{"formula": "Mo3Si", "sg": "Pm-3n", "case": "dissolved Cu, rich limits set by the pure elements or spontaneous vacancies, ignoring other compounds", "xc": "optB86b-vdW on r2SCAN geometries", "remark": "the same calculation in r2SCAN missed its lab check; this route is in doubt", "equilibrium activation energy for diffusion by the Mo vacancy mechanism, relative to its most stable site (Mo-rich limit) [eV]": 5.47, "Si-rich equilibrium activation enthalpy of diffusion via V_Mo, with its most stable site as the zero of energy [eV]": 3.43}
{"formula": "GaN (P63mc) with Sb on 2.78% of the N sites (1.2×10²¹ cm⁻³)", "case": "periodic array of neutral dopants, at the undoped r2SCAN lattice, no spin-orbit coupling", "xc": "HSE06 on r2SCAN geometries", "remark": "not checked against measurements", "ratio of free-carrier concentration in the host bands to dopant concentration": 0.00, "calculated host Eg without dopants [eV]": 3.199}
{"formula": "the gas-phase insertion SiH2Cl2 + GeH2 → GeH3SiHCl2", "xc": "r2SCAN-D4//ωB97X-D3(BJ)", "enthalpy of reaction at 298 K [kJ/mol]": -191.6}
{"formula": "bare Ga₂O₃(010) in its β phase", "case": "ordered monolayer of the phosphonic acid C18H39O3P (R-PO(OH)2 → RPO3H* + H*, R = octadecyl, H* on a surface anion), 2.91 molecules per nm², 2 per cell", "xc": "rev-vdW-DF2", "remark": "this kind of calculation missed its lab check; such changes were mostly too negative; protons moved, so the layer isn't quite the equation's product; includes a rearrangement of the surface", "ΔΦ (vacuum level shift, no band bending) [eV]": -1.07}
{"formula": "gaseous Pd(OH)(hfac)", "case": "name: (hexafluoroacetylacetonato)(hydroxo)palladium", "xc": "ωB97X-D3(BJ)", "net atomic charge of palladium in the Hirshfeld scheme [e]": 0.72, "OH group charge (Hirshfeld) [e]": -0.32, "Hirshfeld charge of the hexafluoroacetylacetonato ligand [e]": -0.40}
{"formula": "the reaction 5 Ni(CH2CHCH2)Cp(g) + 13 Al(C2H5)3(g) → Ni5Al3(s) + 5 Al(C2H5)2Cp(g) + 5 Al(CH2CHCH2)(C2H5)2(g) + 19 C2H4(g) + 19/2 H2(g)", "xc": "rev-vdW-DF2", "remark": "this method missed its lab check, putting depositions too far uphill", "ΔEel for the reaction [eV]": 7.78, "Gibbs reaction energy at 200 °C, all gases at 1 bar each [eV]": -6.95, "Gibbs reaction energy at 300 °C, all gases at 1 bar each [eV]": -9.52, "Gibbs reaction energy at 400 °C, all gases at 1 bar each [eV]": -12.06}
{"formula": "orthorhombic (Pca2_1) Hf₀.₅Zr₀.₅O₂(001) ferroelectric capacitor with W(110) electrodes at zero bias", "case": "8 cation planes thick, ordered alloy, bcc W strained to fit the film, abrupt single-domain model, polarization counted from cubic fluorite, with W in place of all the outermost cations and 1 O added for each outermost cation at its top interface, polarized away from the top interface", "xc": "PBEsol on r2SCAN+rVV10 geometries", "remark": "not checked against measurements; the film became distorted at an interface", "out-of-plane E-field in the film (negative if depolarizing) [MV/cm]": -2.4}
{"formula": "RuCl₂(CO)₃ adsorbed on Ru(0001) with an B precoverage of 23.6 nm⁻²", "case": "1.02 nm² cell", "xc": "rev-vdW-DF2", "remark": "this method missed its lab check on clean surfaces; the surface itself rearranges; the layer has a lower arrangement that the search missed; the search may have missed a lower arrangement of the layer", "adsorbate binding energy (negative = attractive) [eV]": -2.60}
{"formula": "Co(iPr-dad)2 adsorbed on Si-terminated CoSi2(111) precovered with 16.1 Si per nm²", "case": "1.49 nm² cell, iPr-dad: 1,4-diisopropyl-1,4-diazabutadiene", "xc": "rev-vdW-DF2", "remark": "this method missed its lab check on clean surfaces", "adsorbate binding energy (negative = attractive) [eV]": -1.60}
{"formula": "isolated Sb atom adsorbed on α-Al₂O₃(0001) bearing 15.3 μ-OH groups per nm²", "case": "unreacted with the surface", "xc": "r2SCAN+rVV10", "remark": "this method missed its lab check", "energy gain on adsorption of an isolated atom, E(slab) + E(free atom) − E(adatom/slab) [eV]": 0.45}
{"formula": "Mo (molybdenum)", "sg": "Im3̄m", "case": "Pb solute atom at the (110) surface, unreconstructed, with the step along [1-11], on the vicinal (5 4 -1) surface with terraces 11.5 Å wide, one Pb per 8.1 Å of step, with Pb as an adatom on the terrace", "xc": "PBEsol", "remark": "converged only to about 0.04 eV", "change in work function (Φ − Φ_clean) [eV]": -0.09}
{"formula": "rhombohedral lanthanum aluminate", "case": "substitutional nitrogen on the oxygen site, net spin 0 μB at charge +3 and 1 μB at charge +2, in a metastable form at charge +2", "xc": "HISS", "remark": "it has rearranged away from the named sites; one charge is never the lowest (negative U); from an extrapolated curve; such values missed their lab check", "Franck–Condon relaxation energy in charge state +2 after a vertical transition from charge state +3 [eV]": 1.37, "Huang–Rhys factor for lattice relaxation after the charge-state change +3 → +2, evaluated in charge state +2": 39}
{"formula": "H/Si(100)-(2×1) with one H at each end of every dimer", "case": "reaction Si-H* + AlCl3 → Si-Cl* + AlHCl2 (ligand's swap with surface hydrogen), 1.18 nm² cell", "xc": "HSE06-D3(BJ)//r2SCAN+rVV10 with a CCSD(T) cluster correction", "remark": "not checked against measurements", "reactant adsorption energy (negative if bound) [eV]": -0.82, "E_rxn (non-interacting reactants to non-interacting products) [eV]": 0.57, "ΔE (separated reactants → adsorbed products, before desorption) [eV]": -0.35, "desorption energy of the gas-phase product [eV]": 0.92}
{"formula": "Ru₂Al₃", "sg": "I4/mmm", "case": "substitutional nickel on the aluminum site, the lowest of the inequivalent sites, rich limits set by the pure elements or spontaneous vacancies, ignoring other compounds", "xc": "optB86b-vdW on r2SCAN geometries", "remark": "not checked against measurements", "defect formation energy of dissolved Ni, Ru-rich chemical potentials, bulk Ni reference [eV]": 0.43, "defect formation energy of dissolved Ni, Al-rich chemical potentials, bulk Ni reference [eV]": 1.55}
{"formula": "Ti₂AlN", "sg": "P6₃/mmc", "case": "carbon interstitial defect, most stable site, C takes a site of N and pushes that atom out, C next to 6 Ti, host N displaced off the lattice sites, C taken from diamond", "xc": "PBEsol on rescaled r2SCAN geometries", "remark": "not checked against measurements; the lowest interstitial has a host atom off its site, which may take a high barrier to reach; in the undisturbed crystal it would dissolve less, bind to vacancies more strongly and perhaps move faster", "solution energy without ZPE correction [eV]": 0.64}
{"formula": "threefold-coordinated Si atom bonded to two O and one Si near the interface of SiO₂ on Si₀.₇₅Ge₀.₂₅(110) strained to the in-plane lattice constant of Si", "case": "1.4 Å into the amorphous SiO2 from interface 1, total charge 0, reaction: Si-F + H2O → Si-OH + HF", "xc": "RPBE + transition-state theory with a kT/h prefactor", "remark": "one path at one site in one model; an end point may not be fully relaxed; more than one step, with one saddle converged; the reactants have a lower arrangement; not checked against measurements", "common logarithm of the forward rate coefficient in s⁻¹, with zero-point correction, at 125 °C": 8.1, "common logarithm of the forward rate coefficient in s⁻¹, with zero-point correction, at 400 °C": 10.3}